Simulation summary

PBE0@PBE predicts that a (001)-oriented wolframite-type magnesium tungstate surface (film thickness 7.4 Å) has an electron affinity of 3.17 eV.
MS0 predicts that neutral S on the P site (S<sub>P</sub>) in a sheet of AuPS<sub>2</sub> (supercell of 32 atoms) (remark: doubtful) has an electron affinity of 5.25 eV.
DFT-PBEsol gives the (11-20) surface plane of rhombohedral LiNbO<sub>2</sub> (lithium niobite) (R3m) (film thickness 5.8 Å) an electron affinity of 3.00 eV.
r²SCAN+D3(BJ)-ATM predicts that a (110)-oriented orthorhombic GaAlNP surface (Pmc2<sub>1</sub>) (film thickness 12.1 Å) has an electron affinity of 3.86 eV.
HISS gives a (11-20)-oriented rhombohedral BaThSb<sub>2</sub> surface (R-3m) (film thickness 9.2 Å) an electron affinity of 3.04 eV.
DFT (LDA) gives a (11-20)-oriented rhombohedral CdIn<sub>4</sub>As<sub>4</sub>Se surface (R3m) (film thickness 4.3 Å) an electron affinity of 3.93 eV.
DFT-HSE06 gives a (110)-oriented orthorhombic Ga<sub>3</sub>As<sub>2</sub>Sb surface (Cmc2<sub>1</sub>) (film thickness 12.1 Å) an electron affinity of 3.66 eV.
DFT-PBEsol predicts that a (110)-oriented pyrite-type lead dioxide surface (Pa-3) (film thickness 5.7 Å) has an electron affinity of 6.44 eV.
DFT-PBEsol predicts that a (100)-oriented tetragonal BaCuPS<sub>4</sub> surface (I-4) (film thickness 6.8 Å) has an electron affinity of 2.97 eV.
DFT-PBEsol predicts that a (11-20)-oriented hexagonal SrAgBi surface (P6<sub>3</sub>mc) (film thickness 9.8 Å) has an electron affinity of 3.51 eV.
DFT-PBEsol gives a (100)-oriented monoclinic BaAg<sub>2</sub>SiS<sub>2</sub>Te<sub>2</sub> surface (C2) (film thickness 17.8 Å) (remark: doubtful: the cells may differ in a second way, such as a distortion that only some of them made, so their differences needn't come from the stated change) an electron affinity of 4.11 eV.
PBEsol+D3(BJ) gives a (100)-oriented triclinic BaSiTe<sub>3</sub> surface (P-1) (film thickness 16.9 Å) an electron affinity of 3.50 eV.
DFT-PBEsol predicts that the (1 0 0) facet of Zn3HgBeTe5 (Imm2) (4.3 Å film) has an electron affinity of 3.29 eV.
DFT-r2SCAN gives a (001) film of CsHg2GaSe4 (about 9 Å thick (on the ordered crystal's own axes), with Cd for the outermost Hg) an electron affinity of 3.66 eV.
HISS gives a (100)-oriented tetragonal CdSn<sub>4</sub>Se<sub>5</sub> surface (I4/m) (film thickness 9.3 Å) an electron affinity of 3.60 eV.
DFT-r2SCAN gives the (100) surface plane of tetragonal ThCl<sub>4</sub> (thorium tetrachloride) (I4<sub>1</sub>/a) (film thickness 9.7 Å) an electron affinity of 4.29 eV.
DFT-HSE06 gives a (101) film of LaOBr (about 14 Å thick) an electron affinity of 0.92 eV.
rSCAN gives the (11-20) surface of CuH (P63mc) (4.2 Å film) an electron affinity of 3.75 eV.
DFT-HSE06 predicts that a (100)-oriented triclinic LaCoN<sub>3</sub> surface (P-1) (film thickness 16.2 Å) has an electron affinity of 1.90 eV.
DFT-HSE06 predicts that a slab model of the (100) surface of Fr<sub>2</sub>SnI<sub>4</sub> (film thickness ~12 Å, plane indexed on the ordered lattice) has an electron affinity of 3.05 eV.
vdW-DF3-opt1 gives the (110) surface of Rb2PdF3Cl (Amm2) (3.5 Å film) an electron affinity of 3.06 eV.
DFT-PBEsol gives a (10-10)-oriented trigonal ordered Cs<sub>0.5</sub>K<sub>0.5</sub>NaTe surface (P-3m1) (film thickness 13.9 Å) an electron affinity of 2.74 eV.
DFT-PBEsol gives a (110) film of BaInTaO5 (about 11 Å thick (on the ordered crystal's own axes)) an electron affinity of 2.83 eV.
HSEsol gives a (010)-oriented orthorhombic ScAlTa<sub>2</sub>O<sub>8</sub> surface (Cmmm) (film thickness 10.1 Å) an electron affinity of 4.43 eV.